DFT results

A (001) film of Al (about 12 Å thick) was studied in r2SCAN, where its N(E) within ~0.2 eV of E_F equals 0.401 states/eV per atom.